DFT results

| formula | case | functional | remark | result |
|---|---|---|---|---|
| HCHO adsorbed on bare cubic TaN(100), distorted | coverage 0.65 per nm², intact | vdW-DF2 | the thin slab distorts; the surface is metastable, as it has a lower form | shortest bond from adsorbate O to surface Ta 1.94 Å |
| AlMe2(OiPr) adsorbed on bare Ta(110) | coverage 0.81 per nm², intact | rev-vdW-DF2 | at best metastable, as a reacted form is lower in r2SCAN+rVV10 | shortest bond from adsorbate O to surface Ta 2.06 Å |
| H2O adsorbed on bare TaC(100) | coverage 0.78 per nm², intact | RPBE | - | shortest bond from adsorbate O to surface Ta 2.46 Å |
| adsorbed H2O on Si-terminated TaSi2(10-12) | - | rev-vdW-DF2 | - | shortest bond from adsorbate O to surface Ta 2.42 Å; O-H bond length within the adsorbate 0.98 Å |
| adsorbed H2O on amorphous Ta2O5 at an OH coverage of 4.7 groups per nm² | coverage 0.79 per nm², intact | r2SCAN+rVV10 | one small patch, and a learned potential made the glass; the surface is metastable, as it has a lower form | shortest bond from adsorbate O to surface Ta 2.28 Å; largest change in O-H bond length on adsorption 0.012 Å |